Task: estimate the HSE06 result for oxygen vacancy in low-density amorphous InGaZnO4 (4.75 g/cm³) (number of atoms: 168, sample index: 2) (remark: a learned potential made the glass; not checked against measurements; the highest saddle's energy is only estimated).
Answer: long-range migration barrier from the deepest site (charge +2) 1.83 eV

Q: What does HSE06 (relaxed in HSE06) give for an O vacancy in amorphous In-Ga-Zn oxide (In:Ga:Zn = 4:1:1) (174-atom sample no. 1) (remark: a learned potential made the glass; not checked against measurements)?
A: The long-range migration barrier from the deepest site (charge +2) is 1.37 eV.

Q: What does HSE06 (relaxed in HSE06) give for interstitial hydrogen in amorphous indium gallium oxide (In:Ga = 3:1) (number of atoms: 180, sample index: 5) (remark: a learned potential made the glass; the activation energy is too high, to judge by measurements; the highest saddle's energy is only estimated)?
A: The long-range migration barrier from the deepest site (charge +1) is 1.59 eV.

Task: estimate the HSE06 (relaxed in HSE06) result for vacant O site in amorphous In–Ga–Zn oxide (In:Ga:Zn = 2:1:3) (number of atoms: 162, sample index: 5) (remark: a learned potential made the glass; not checked against measurements).
Answer: long-range migration barrier from the deepest site (charge +2) 1.39 eV

Task: estimate the DD-PBE0 result for interstitial H in amorphous Ga-Zn oxide (Ga:Zn = 5:1) (174-atom sample no. 1) (remark: a learned potential made the glass; the activation energy is too high, to judge by measurements).
Answer: long-range migration barrier from the deepest site (charge +1) 1.47 eV

Task: estimate the r²SCAN result for an O vacancy in amorphous In-Ga oxide (In:Ga = 1:1) (180-atom sample no. 5) (remark: a learned potential made the glass; not checked against measurements).
Answer: long-range migration barrier from the deepest site (charge +2) 1.07 eV

Q: What does r²SCAN give for vacant O site in amorphous In–Ga–Zn oxide (In:Ga:Zn = 5:1:3) (number of atoms: 168, sample index: 6) (remark: a learned potential made the glass; not checked against measurements)?
A: The long-range migration barrier from the deepest site (charge +2) is 1.15 eV.

Q: What does HSE06 give for interstitial hydrogen in amorphous indium zinc oxide (In:Zn = 5:1) (number of atoms: 174, sample index: 1) (remark: a learned potential made the glass; the activation energy is too high, to judge by measurements)?
A: The long-range migration barrier from the deepest site (charge +1) is 1.17 eV.

Task: estimate the HSE06 (relaxed in HSE06) result for interstitial hydrogen in amorphous gallium zinc oxide (Ga:Zn = 1:1) (number of atoms: 162, sample index: 7) (remark: a learned potential made the glass; the activation energy is too high, to judge by measurements).
Answer: long-range migration barrier from the deepest site (charge +1) 1.30 eV

Q: What does HISS give for interstitial hydrogen in amorphous gallium zinc oxide (Ga:Zn = 1:2) (number of atoms: 156, sample index: 5) (remark: a learned potential made the glass; the activation energy is too high, to judge by measurements)?
A: The long-range migration barrier from the deepest site (charge +1) is 1.51 eV.

Task: estimate the HSE06 result for H interstitial in amorphous In-Ga-Zn-O (In:Ga:Zn = 3:2:1) (mean over samples) (remark: a learned potential made the glass; the activation energy is too high, to judge by measurements).
Answer: long-range migration barrier from the deepest site (charge +1) 1.25 eV

Q: What does r²SCAN give for interstitial H in amorphous In-Ga-Zn oxide (In:Ga:Zn = 1:4:1) (174-atom sample no. 1) (remark: a learned potential made the glass; the activation energy is too high, to judge by measurements)?
A: The long-range migration barrier from the deepest site (charge +1) is 1.24 eV.